[a mean-field microkinetic model on optB88-vdW//rev-vdW-DF2 (worse than guessing on published processes)] thermal ALD of Mo on Mo(110) from MoOCl4, then NH3, then H2, doses: 10 Pa for 2 s then 100 Pa for 10 s then 100 Pa for 10 s, with 5 s purges (remark: this model missed its lab check; saturation is unsure, as dense layers rebuild the surface; no growth of Mo, with solid MoCl2 favoured; that may be false, as this functional puts deposition too far uphill; not yet steady): net Mo deposition per ALD cycle at 100 °C = 0.00 atoms/nm²